DFT results

According to DFT (r2SCAN), Al substituting for Si (5-fold site) in SrNiSi3 (I4mm) (1 in 27) has a substitution energy of 0.25 eV. At the DFT-PBEsol level, a (101)-oriented TlSe-type thallium indium telluride surface (I4/mcm) (5.4 Å film) shows a surface energy of 0.21 J/m². According to DFT-PBEsol, a neutral Si vacancy (VSi) (site 8 of 15) in ordered Sn0.0625Si0.9375 (P3m1) (64-atom cell, Sn-rich) (remark: doubtful: the cells may differ in a second way, such as a distortion that only some of them made, so their differences needn't come from the stated change) has a defect formation energy of 3.16 eV. At the TASK level, a Hf dopant on a Zr site (HfZr) in a sheet of ordered Zr0.5Ti0.5S2 (1 in 6) shows an ionization potential of 6.61 eV. According to PBE0-1/3, ordered Sn0.6Ge0.4Se2 (P-1) has a calculated widest gap near the Fermi level of 1.837 eV and a calculated gap between filled and empty levels of 1.837 eV. At the hybrid DFT (HSE06) level, an Au dopant on a Pd site (AuPd) in Al3PdRh2 (P4/mmm) (1 in 4) shows a density of states within about 0.4 eV of the Fermi level of 0.219 states/eV per atom. According to DFT (r2SCAN), the (11-20) surface of Sc4Pd2AuIn (R-3m) (11.8 Å film) has a density of states within about 0.2 eV of the Fermi level of 0.684 states/eV per atom. According to SOGGA11, Au3Na2RbSb2 (R-3m) has a hole mass (harmonic mean over directions) of 0.144 m_e, a shear modulus (Hill average) of 14.67 GPa, a Young's modulus (Hill average) of 36.33 GPa, an elastic constant C11 of 41.06 GPa, an elastic constant C12 of 15.39 GPa and an elastic constant C13 of 13.95 GPa. At the WC level, a (100)-oriented Bi2Ba4S surface (C2/m) (12.3 Å film) shows an electron affinity of 1.09 eV. According to WC, β-wolfram has a density of states within about 0.4 eV of the Fermi level of 0.444 states/eV per atom. According to HISS, a N dopant on a P site (N_P) (site 1 of 2) in V2SrP4O14 (P-1) (1 in 8) has a calculated gap between filled and empty levels of 2.848 eV, a net spin moment of the cell of 8 μB and a largest spin moment on one atom of 1.646 μB. According to hybrid DFT (HSE06), the (100) surface of Pb2FeTaO6 (I4/m) (5.6 Å film) (remark: not the ground state) has a net moment of 0.50 μB per atom.